| Compound | Functional | Remark | Result |
|---|---|---|---|
| one rhodium atom adsorbed on a 1T-phase HfS$_2$ monolayer | rev-vdW-DF2 | the same calculation in r2SCAN+rVV10 missed its lab check on barriers | hopping diffusion barrier in the easiest direction 0.874 eV |
| adsorbed W monomer on Ir(111) stretched biaxially by 3% | RPBE | not checked against measurements | hopping diffusion barrier in the easiest direction 0.671 eV |
| Na_1 on clean InAs(110) | HSE06//r2SCAN+rVV10 | the same calculation in r2SCAN+rVV10 missed its lab check on barriers | hopping diffusion barrier in the easiest direction 0.355 eV; hopping diffusion barrier in the second easiest direction 0.576 eV |
| a single Os adatom on monolayer WSe2 | HSE06//r2SCAN+rVV10 | the same calculation in r2SCAN+rVV10 missed its lab check on barriers; the adatom is metastable, as it's lower once it enters or rearranges the surface; assumes that the spin changes freely along the path | hopping diffusion barrier in the easiest direction 0.922 eV |
| Cr/Ni(111) (single adatom) | r2SCAN+rVV10 | this method missed its lab check on barriers | hopping diffusion barrier in the easiest direction 0.045 eV |
| a single S adatom on bare β-Si3N4(0001) | PBEsol | the same calculation in r2SCAN+rVV10 missed its lab check on barriers; a lower route may have been missed; the adatom is metastable, as it's lower once it enters or rearranges the surface; it may sink or react before it hops; the surface is metastable, as it has a lower form | hopping diffusion barrier in the easiest direction 2.048 eV |
| Zr/Ti(0001) (single adatom) | PBEsol | the same calculation in r2SCAN+rVV10 missed its lab check on barriers; the program warned about an electronic state | hopping diffusion barrier in the easiest direction 0.088 eV |
| Ti/Hf(0001) (single adatom) | r2SCAN+rVV10 | this method missed its lab check on barriers; the slab's magnetism may be an artefact | hopping diffusion barrier in the easiest direction 0.125 eV |
| Ag adatom on Ag(111), ε$_{biax}$ = +1.5% | RPBE | not checked against measurements | hopping diffusion barrier in the easiest direction 0.057 eV |
| a single In adatom on bare TiN(111), ending in Ti | r2SCAN+rVV10 | this method missed its lab check on barriers; the program warned about an electronic state; the slab's magnetism may be an artefact | hopping diffusion barrier in the easiest direction 0.078 eV |
| adsorbed Ag monomer on Cu(111) stretched biaxially by 3% | r2SCAN+rVV10 | not checked against measurements | hopping diffusion barrier in the easiest direction 0.051 eV |
| one Sb atom adsorbed on the (0001) face of Ru whose fcc hollows are saturated with H | r2SCAN+rVV10 | this method missed its lab check on barriers | hopping diffusion barrier in the easiest direction 1.018 eV |